Crystal; Symmetry; System; Functional; Remark; Result
Ti2Cr3Si; P63/mmc, No. 194; -; DFT-r2SCAN; -; "volumetric mass density 5.86 g/cm^3; decomposition energy (negative if stable) 140 meV per atom; E_coh 4.30 eV atom⁻¹; electronic density of states at the Fermi level N(EF) 0.89 per eV per atom"
ordered K0.5Li0.5PO3; C2/c, No. 15; -; DFT-r2SCAN; -; "modulus of rigidity (G) 18 GPa; elastic modulus 47 GPa"
Ca4Rh3; I-43d, No. 220; (110)-oriented surface; DFT-r2SCAN; -; specific surface energy 0.14 J m-2
Hf3GeO8; I-42m, No. 121; -; r²SCAN+rVV10; -; "modulus of rigidity (G) 61 GPa; elastic modulus 167 GPa"
Ti2GaN; P63/mmc, No. 194; -; r²SCAN, for the best-conducting or the mean polarisation; above a zero of ε1 at 0.64 eV that is too damped to count; lowest plasmon energy for the most conductive or the average polarisation 15.79 eV
Cs12K3Au4; Im-3m, No. 229; -; r²SCAN, for the best-conducting or the mean polarisation; -; lowest plasmon energy for the most conductive or the average polarisation 2.21 eV
CuHg2AlTe4; I-4, No. 82; temperature: 900, bands: hse06, carriers: electrons, doping: 19; AMSET without the carriers' screening of phonons (r²SCAN's bands fitted to HSE06's, with spin-orbit coupling); -; "relative contribution of polar optical phonons to electron scattering in the pure crystal at 900 K 94 %; inverse electron lifetime due to polar phonons in the impurity-free crystal at 900 K 72.5 per ps; n-type Seebeck coefficient S (10¹⁹ cm⁻³, 900 K, AMSET) -159 μV K⁻¹"
V2Sb24O41; P222, No. 16; -; DFT-r2SCAN; -; "optical dielectric constant 5.56; lowest optical phonon frequency -137 cm^-1; maximum zone-center phonon frequency with LO-TO splitting 819 cm^-1"